Rh3Zn2Ga (Cmmm, No. 65) by r²SCAN → resistivity times mean free path along worst axis 10.6 ×10⁻¹⁶ Ω m²
Pd4Pt2Zn (C2/m, No. 12) by r²SCAN → resistivity times mean free path along worst axis 13.5 ×10⁻¹⁶ Ω m²
Nb3WMo4 (P4/mmm) by r²SCAN → resistivity times mean free path along worst axis 7.53 ×10⁻¹⁶ Ω m²
CaSc3Au4 (R-3m, No. 166) by r²SCAN → resistivity times mean free path along worst axis 17.7 ×10⁻¹⁶ Ω m²
La2Ag3Al5 (P-4m2) by r²SCAN → resistivity times mean free path along worst axis 26.1 ×10⁻¹⁶ Ω m²
VNi7As2 (I4/mmm, No. 139) by r²SCAN → resistivity times mean free path along worst axis 58.2 ×10⁻¹⁶ Ω m²
TaNbMo2 (P4/mmm, No. 123) by r²SCAN → resistivity times mean free path along worst axis 6.87 ×10⁻¹⁶ Ω m²
MgHf4Se8 (C2/m, No. 12) by r²SCAN → resistivity times mean free path along worst axis 411 ×10⁻¹⁶ Ω m²
ZrPd5Ge (P4/mmm, No. 123) by r²SCAN → resistivity times mean free path along worst axis 40.8 ×10⁻¹⁶ Ω m²
AgSn3Se6 (R3, No. 146) by r2SCAN+rVV10 → resistivity times mean free path along worst axis 81.2 ×10⁻¹⁶ Ω m²
Tb2CdGe2 (P4/mbm, No. 127) by r²SCAN → resistivity times mean free path along worst axis 40.8 ×10⁻¹⁶ Ω m²
IrAuZn (P4/nmm, No. 129) by r²SCAN → resistivity times mean free path along worst axis 21.5 ×10⁻¹⁶ Ω m²
Ca2IrGe2 (C2/m, No. 12) by r²SCAN → resistivity times mean free path along worst axis 60.6 ×10⁻¹⁶ Ω m²
Ba6Pt2CuBr3 (C2/m, No. 12) by r2SCAN+rVV10 → resistivity times mean free path along worst axis 99.3 ×10⁻¹⁶ Ω m²
Ti5Co6Al (Immm, No. 71) by r²SCAN → resistivity times mean free path along worst axis 24.7 ×10⁻¹⁶ Ω m², spin polarisation of current 76 %
Sr2Ag3Sn4Ge (P-4m2, No. 115) by r²SCAN → resistivity times mean free path along worst axis 78.8 ×10⁻¹⁶ Ω m²
Ti2CoIr2AgAl2 (P-4m2, No. 115) by r²SCAN → resistivity times mean free path along worst axis 15.5 ×10⁻¹⁶ Ω m²
Mg3NiRu2Sn3 (P-62m, No. 189) by r²SCAN → resistivity times mean free path along worst axis 21.2 ×10⁻¹⁶ Ω m²
CaPd2Au (P4/mmm, No. 123) by r²SCAN → resistivity times mean free path along worst axis 15.8 ×10⁻¹⁶ Ω m²
La2Ag3In4Al (P-4m2, No. 115) by r²SCAN → resistivity times mean free path along worst axis 30.4 ×10⁻¹⁶ Ω m²
Sc4C2SbSe (P-6m2, No. 187) by r²SCAN → resistivity times mean free path along worst axis 321 ×10⁻¹⁶ Ω m²
HfPd5In2 (I4/mmm) by r²SCAN → resistivity times mean free path along worst axis 28.4 ×10⁻¹⁶ Ω m²
Ca2Ir2Pt (Immm, No. 71) by r²SCAN → resistivity times mean free path along worst axis 149 ×10⁻¹⁶ Ω m²
CrRh9Pt2 (P4/mmm, No. 123) by r²SCAN → resistivity times mean free path along worst axis 6.56 ×10⁻¹⁶ Ω m², spin polarisation of current 37 %
Pd4Pt3Ga (C2/m, No. 12) by r²SCAN → resistivity times mean free path along worst axis 13.4 ×10⁻¹⁶ Ω m²
CsOsTaO6 (Imma) by r²SCAN → resistivity times mean free path along worst axis 191 ×10⁻¹⁶ Ω m², spin polarisation of current 100 %
Y2ScGa2 (P4/mbm) by r²SCAN → resistivity times mean free path along worst axis 47.0 ×10⁻¹⁶ Ω m²
PdInGa4 (I4/mcm, No. 140) by r²SCAN → resistivity times mean free path along worst axis 24.3 ×10⁻¹⁶ Ω m²
Sr4Fe3IrSi4 (Pm) by r2SCAN+rVV10 → resistivity times mean free path along worst axis 123 ×10⁻¹⁶ Ω m²
Sc6Fe2Sn (Immm, No. 71) by r²SCAN → resistivity times mean free path along worst axis 62.7 ×10⁻¹⁶ Ω m², spin polarisation of current 5 %
Sc3Cu6Ga5 (Immm, No. 71) by r²SCAN → resistivity times mean free path along worst axis 22.2 ×10⁻¹⁶ Ω m²
La6InSb (P4/mmm, No. 123) by r²SCAN → resistivity times mean free path along worst axis 18.3 ×10⁻¹⁶ Ω m², spin polarisation of current 10 %